DFT results

1. gallium arsenide (GaAs), As monovacancy complexed with a Zn atom occupying a Ga lattice site (VAs–ZnGa), net spin 0 μB at charge 0 and 1 μB at charge -1, in a metastable form at charge 0: HSE06 + one-dimensional multiphonon theory (remark: one charge is never the lowest (negative U); one vibration describes it poorly; such values missed their lab check badly, and real capture can be far faster) direct multiphonon electron capture cross-section at 300 K, charge state 0 9e-16 cm², direct multiphonon electron capture cross-section at 150 K, charge state 0 6e-16 cm², direct multiphonon electron capture cross-section at 450 K, charge state 0 8.8e-16 cm², nonradiative electron capture coefficient at 300 K, direct multiphonon emission, for a center initially in charge state 0 4.3e-08 cm³/s, activation energy of the electron capture cross-section near 300 K, charge state 0 0.00 eV
2. gallium phosphide (GaP), As atom occupying a Ga lattice site (AsGa), net spin 0 μB at charge +2 and 1 μB at charge +1: r2SCAN + one-dimensional multiphonon theory with HSE06 coupling (remark: the same atoms are lower as another defect; other routes probably dominate; depends on where the coupling is taken; such values missed their lab check badly, and real capture can be far faster) hole-capture cross section of the +1 charge state at 300 K, direct multiphonon process 1.5e-18 cm²
3. beta-Si3N4 (P63/m), B on Si's site next to C on Si's site, net spin 1 μB at charge 0 and 0 μB at charge -1, in a metastable form at charge -1: HSE06 + one-dimensional multiphonon theory (remark: the pair isn't bound at some charges; from an extrapolated curve; near or past the s-wave limit, so it only shows fast capture; such values missed their lab check badly, and real capture can be far faster) hole-capture cross section of the -1 charge state at 300 K, direct multiphonon process 1.5e-14 cm², hole-capture cross section of the -1 charge state at 150 K, direct multiphonon process 2.5e-14 cm², Cp (300 K, direct multiphonon capture, defect charge q = -1 before capture) 1.7e-07 cm³/s, thermal activation energy of σp near 300 K, hole capture by the defect in charge state -1 -0.01 eV
4. Si, substitutional Pt impurity complexed with a substitutional As impurity (PtSi–AsSi), net spin 0 μB at charge +1 and 1 μB at charge 0: DD-r2SCAN + one-dimensional multiphonon theory with HSE06 coupling (remark: the carrier changes its orbital on the way; from an extrapolated curve; other routes probably dominate; such values missed their lab check badly, and real capture can be far faster) hole-capture cross section of the 0 charge state at 300 K, direct multiphonon process 7.3e-20 cm²
5. indium gallium zinc oxide (InGaZnO4) (P2/m, No. 10), In monovacancy complexed with a Si atom occupying a Ga lattice site (VIn–SiGa), with its cations ordered, on the In site with 6 O neighbours at a mean 2.19 Å, net spin 2 μB at charge 0 and 1 μB at charge -1: DD-r2SCAN + one-dimensional multiphonon theory with HSE06 coupling (remark: one charge is never the lowest (negative U); the same atoms are lower as another defect; from an extrapolated curve; near or past the s-wave limit, so it only shows fast capture; such values missed their lab check badly, and real capture can be far faster) hole-capture cross section of the -1 charge state at 300 K, direct multiphonon process 2.7e-14 cm²
6. α-Al₂O₃, bismuth incorporated on the aluminum sublattice, μ_tot(q = +2) = 0 μB, μ_tot(q = +1) = 1 μB: r2SCAN + one-dimensional multiphonon theory with HSE06 coupling (remark: depends on where the coupling is taken; such values missed their lab check badly, and real capture can be far faster) hole-capture cross section of the +1 charge state at 300 K, direct multiphonon process 1.7e-18 cm²
7. baddeleyite-type HfO2, H interstitial complexed with a Nb atom occupying a Hf lattice site (H_i–Nb_Hf), net spin 1 μB at charge +1 and 0 μB at charge 0, in a metastable form at charge +1: HISS + one-dimensional multiphonon theory with HSE06 coupling (remark: a lower electronic state was found; one vibration describes it poorly; near or past the s-wave limit, so it only shows fast capture; such values missed their lab check badly, and real capture can be far faster) direct multiphonon electron capture cross-section at 300 K, charge state +1 2.5e-12 cm²
8. rutile SnO2 (P42/mnm), Co on Sn's site, net spin 1 μB at charge 0 and 2 μB at charge -1, in a metastable form at charge -1: HSE06 + one-dimensional multiphonon theory (remark: a lower electronic state was found; other routes probably dominate; such values missed their lab check badly, and real capture can be far faster) hole-capture cross section of the -1 charge state at 300 K, direct multiphonon process 8.4e-19 cm², hole-capture cross section of the -1 charge state at 150 K, direct multiphonon process 1e-18 cm², hole-capture cross section of the -1 charge state at 450 K, direct multiphonon process 9.9e-19 cm², Cp (300 K, direct multiphonon capture, defect charge q = -1 before capture) 8.3e-12 cm³/s, thermal activation energy of σp near 300 K, hole capture by the defect in charge state -1 0.00 eV
9. rutile GeO2, Mo atom occupying a Ge lattice site (MoGe), net spin 1 μB at charge +1 and 2 μB at charge 0: HISS + one-dimensional multiphonon theory with HSE06 coupling (remark: other routes probably dominate; depends on where the coupling is taken; such values missed their lab check badly, and real capture can be far faster) hole-capture cross section of the 0 charge state at 300 K, direct multiphonon process 4.7e-24 cm²
10. hexagonal La2O3 (P-3m1, No. 164), Ge atom occupying a La lattice site (GeLa), net spin 1 μB at charge 0 and 0 μB at charge -1, in a metastable form at charge 0: r2SCAN + one-dimensional multiphonon theory with HSE06 coupling (remark: one charge is never the lowest (negative U); depends on where the coupling is taken; such values missed their lab check badly, and real capture can be far faster) direct multiphonon electron capture cross-section at 300 K, charge state 0 5e-20 cm²
11. alpha-quartz SiO2 (P3221), interstitial B, net spin 1 μB at charge +2 and 0 μB at charge +1, in a metastable form at charge +1: r2SCAN + one-dimensional multiphonon theory with HSE06 coupling (remark: one charge is never the lowest (negative U); one vibration describes it poorly; other routes probably dominate; depends on where the coupling is taken; such values missed their lab check badly, and real capture can be far faster) direct multiphonon electron capture cross-section at 300 K, charge state +2 3.4e-16 cm²
12. 4H-SiC, H interstitial complexed with a Si monovacancy (H_i–V_Si), on the quasi-cubic site of Si, net spin 1 μB at charge -2 and 0 μB at charge -3: HSE06 + one-dimensional multiphonon theory (remark: the carrier changes its orbital on the way; such values missed their lab check badly, and real capture can be far faster) direct multiphonon electron capture cross-section at 300 K, charge state -2 1.5e-19 cm², direct multiphonon electron capture cross-section at 150 K, charge state -2 1.3e-20 cm², direct multiphonon electron capture cross-section at 450 K, charge state -2 4.4e-19 cm², nonradiative electron capture coefficient at 300 K, direct multiphonon emission, for a center initially in charge state -2 2.9e-12 cm³/s, activation energy of the electron capture cross-section near 300 K, charge state -2 0.08 eV
13. gallium antimonide (GaSb), Cr atom occupying a Ga lattice site (CrGa), net spin 3 μB at charge 0 and 4 μB at charge -1: HISS + one-dimensional multiphonon theory with HSE06 coupling (remark: may be a broken-symmetry spin state; a real capture probably passes through an excited state; from an extrapolated curve; near or past the s-wave limit, so it only shows fast capture; such values missed their lab check badly, and real capture can be far faster) hole-capture cross section of the -1 charge state at 300 K, direct multiphonon process 1.1e-13 cm²
14. sinoite (Si2N2O), Fe atom occupying a Si lattice site (FeSi), net spin 4 μB at charge 0 and 5 μB at charge -1: HSE06 + one-dimensional multiphonon theory (remark: from an extrapolated curve; near or past the s-wave limit, so it only shows fast capture; such values missed their lab check badly, and real capture can be far faster) hole-capture cross section of the -1 charge state at 300 K, direct multiphonon process 1.1e-13 cm², hole-capture cross section of the -1 charge state at 150 K, direct multiphonon process 2e-13 cm², hole-capture cross section of the -1 charge state at 450 K, direct multiphonon process 8.9e-14 cm², Cp (300 K, direct multiphonon capture, defect charge q = -1 before capture) 8.8e-07 cm³/s, thermal activation energy of σp near 300 K, hole capture by the defect in charge state -1 -0.02 eV
15. beta-Ga2O3 (C2/m), Se on O's site, on the O site with 4 Ga neighbours at a mean 2.01 Å, net spin 0 μB at charge +4 and 1 μB at charge +3, in a metastable form at charge +3: DD-r2SCAN + one-dimensional multiphonon theory with HSE06 coupling (remark: it has rearranged away from the named sites; one charge is never the lowest (negative U); an unsure charge correction; from an extrapolated curve; other routes probably dominate; such values missed their lab check badly, and real capture can be far faster) direct multiphonon electron capture cross-section at 300 K, charge state +4 1.8e-16 cm²
16. Ge, substitutional S impurity complexed with a substitutional Bi impurity (SGe–BiGe), net spin 1 μB at charge 0 and 0 μB at charge -1: DD-r2SCAN + one-dimensional multiphonon theory with HSE06 coupling (remark: it has rearranged away from the named sites; one charge is never the lowest (negative U); from an extrapolated curve; such values missed their lab check badly, and real capture can be far faster) direct multiphonon electron capture cross-section at 300 K, charge state 0 1.3e-15 cm²